First-principles data

PBEsol gives the Mo impurity in the coherent twin boundary (Σ3 [1-10](111) symmetric tilt) of FCC Rh (solute coverage 1.33 atoms/nm²) (remark: the same calculation in r2SCAN missed its lab check) a segregation energy at the most stable site, relative to the most stable site in bulk Rh (negative = bound) of -0.06 eV.